First-principles data

LiCuAg2ZrSe4 in P-42m; LDA (remark: doubtful: it includes the strain energy of another functional's geometry); mixing enthalpy with respect to P-43m LiAg3ZrSe4 and P-43m LiCu3ZrSe4 -13.99 meV per atom